Calculated properties

dimerized Si(100) (2×1) fully covered by NH2/H pairs, one per dimer, with the NH2 groups in line along one side of the row, Ru atom (in O2Ru; bonded to 2 O, and to 3 Si of the surface) of reacted RuO4 (split into ORu (on Si) and 3 × O (on Si)), adsorbed at an areal density of 0.85/nm² | r2SCAN ΔSCF on r2SCAN+rVV10 geometries (remark: not checked against measurements; other products may be lower; less sure for a transition metal in a compound) | Ru 3d5/2 BE shift, initial-state part (reference: Ru bonded to 4 O in gas-phase RuO4): -8.27 eV
bare Cu2O(111), Ru atom (bonded to 10 C) of intact adsorbed Ru(EtCp)2, coverage 0.81 per nm² | r2SCAN ΔSCF on r2SCAN+rVV10 geometries (remark: not checked against measurements; another termination may be more stable; the surface is metastable, as it has a lower form; less sure for a transition metal in a compound) | initial-state part of the Ru 3d5/2 shift (relative to Ru bonded to 10 C in gaseous Ru(EtCp)2): 1.46 eV
bare (10-10) face of beta-Si3N4, Ru atom (bonded to 10 C, and to Si of the surface) of intact adsorbed RuCp2, adsorbed at an areal density of 0.76/nm² | r2SCAN ΔSCF on r2SCAN+rVV10 geometries (remark: not checked against measurements; less sure for a transition metal in a compound) | initial-state part of the Ru 3d5/2 shift (relative to Ru bonded to 10 C in gaseous RuCp2): 3.56 eV